Within r2SCAN meta-GGA, NiCuPb₂ (space group P-3m1) (keeping the NiCuSb₂ lattice) is found to have an average nearest-neighbor distance of 2.599 Å and an average nearest-neighbor distance at the 6-coordinate Pb site of 2.671 Å.

La₄GePTe₂ (space group P2/m) was studied in r2SCAN meta-GGA, where its E_f equals -1.72 eV/atom.

SnPbTi2O6 (space group I4mm) was studied in DFT (PBEsol), where its E_f equals -2.41 eV/atom.

In₂Al₅P₃As₄ (space group R3m) (uniaxial strain ∥ [0001]: -3%) was studied in HSE06 hybrid DFT, where its calculated E_g equals 1.87 eV.

Within BEEF-vdW, NaVCl₆ (space group R-3) is found to have an average volume per atom of 28.6 Å³/atom.

Li5NBr2 (space group Immm) (at 12 GPa) was studied in r2SCAN meta-GGA, where its average volume per atom equals 13.3 Å³/atom.

Within HSE06 hybrid DFT, NaAgYInI₆ (space group R3) is found to have a unit-cell edge length a of 7.923 Å, a c-axis length of 22.43 Å, a ρ_calc of 4.478 g cm⁻³, an average nearest-neighbor distance of 3.101 Å, a shortest bond length from I to its first coordination sphere of 3.038 Å and a first-shell I bond distance (max.) of 3.555 Å.

Within DFT (PBEsol), CdPbP₂ (space group I-42d) is found to have an average volume per atom of 26.6 Å³/atom.

Within HISS+SOC, ordered Ta₄Al₀.₅Ga₀.₅Ge (space group P422) (+1.2% biaxial strain parallel to (001)) is found to have a density of states within about 0.4 eV of the Fermi energy of 0.387 states/eV per atom and a mean in-plane stress (negative in compression) of 5.212 GPa.

Within HSE06+BSE, γ-P₃N₅ is found to have an E_B of the lowest-lying direct exciton of 0.513 eV and a refractive index n at 589 nm with electron-hole interaction of 2.279.

Within DFT (PBEsol), BaCrF₆ (space group R-3m) is found to have a frequency of the lowest Γ-point optical mode (negative values denote imaginary frequencies) of 15.27 cm⁻¹.

ScAgSn₂ (space group P4/mmm) was studied in rMS-RPBEl, where its E_f equals -0.42 eV/atom.

Within r2SCAN meta-GGA, Cu₂NiGeS₄ (space group I-4) is found to have a density of states within about 0.2 eV of the Fermi energy of 0.762 states/eV per atom.

Within PET-MAD-S 1.6 (machine-learned potential), Mg₃Hg₂ZnTe₆ (space group P3m1) is found to have a frequency of the lowest Γ-point optical mode (negative values denote imaginary frequencies) of 17.85 cm⁻¹, an average κ_L at 300 K of 1.990 W/m·K, a phonon thermal conductivity κ_ph in the plane normal to c at 300 K of 2.369 W/m·K, a lattice thermal conductivity κ_L along c at 300 K of 1.232 W/m·K and a direction-averaged lattice contribution to the thermal conductivity at 300 K with every element isotopically pure of 2.030 W/m·K.

TaTiSi (space group I4/mmm) was studied in r2SCAN meta-GGA, where its ρ_calc equals 9.147 g cm⁻³, its average nearest-neighbor distance equals 2.608 Å, its unit-cell edge length a equals 3.612 Å, its c-axis length equals 14.30 Å and its average nearest-neighbor distance at the 5-coordinate Ta site equals 2.644 Å.

NaCu₂VSe₄ (space group P-42m) was studied in HISS+SOC (remark: without LO-TO splitting), where its highest Γ-point phonon frequency equals 378 cm⁻¹.

Y₃CuNi₂ (space group P4/mmm) was studied in BEEF-vdW, where its density of states within about 0.2 eV of the Fermi energy equals 0.742 states/eV per atom.

Within r2SCAN meta-GGA, GaScAl2N4 (space group Cm) is found to have a hole effective mass (harmonic mean over directions) of 0.667 m0, a highest Gamma-point phonon wavenumber of the calculated cell of 734.2 cm⁻¹ and a mixing enthalpy with respect to C2/m GaAl₃N₄ and C2/m GaSc₃N₄ of 51.14 meV per atom.

Within r2SCAN meta-GGA, TiIr (space group Cmmm) is found to have a density of states within about 0.4 eV of the Fermi energy of 0.660 states/eV per atom, a direction-averaged ω_p of 4.293 eV and a (ρλ)_avg over directions of 11.57 10⁻¹⁶ Ω m².

MoSiGe (space group P3212) was studied in MACE-MPA-0 (machine-learned potential), where its frequency of the lowest Γ-point optical mode (negative values denote imaginary frequencies) equals 127.8 cm⁻¹.

Ca2FeH6 (space group Fm-3m) was studied in DFT (PBEsol), where its ρ_calc equals 2.834 g cm⁻³, its average nearest-neighbor distance equals 1.782 Å, its unit-cell edge length a equals 6.931 Å and its average nearest-neighbor distance at the 12-coordinate Ca site equals 2.455 Å.

CdZn7O8 (space group P3m1) was studied in r2SCAN meta-GGA, where its average volume per atom equals 12.3 Å³/atom.

Within DFT (PBEsol), NbAs (space group I4₁md) is found to have a frequency of the lowest Γ-point optical mode (negative values denote imaginary frequencies) of 149.8 cm⁻¹.

Within DFT (PBEsol), AlHf₄N₄ (space group I4/m) (keeping the ScHf₄N₄ lattice) is found to have a density of states within about 0.2 eV of the Fermi energy of 0.498 states/eV per atom.